Computed values

Crystal & Space group & System & Theory & Work function [eV] \\
\hline
(101)-oriented HoCo2Si2 surface & #139 & terminated by Co over Si & r2SCAN & 4.85 \\
Pd3Ag2S & P4132 & (110) surface, ending in 2 Ag (out of Ag2S) over 2 Ag & r2SCAN & 4.37 \\
(110)-oriented A15 Zr3Sn surface & - & terminated by half a plane of Sn over Zr & r2SCAN & 4.11 \\
(100)-oriented Cr3Si-type V3As surface & - & terminated by V over V2As & r2SCAN & 3.67 \\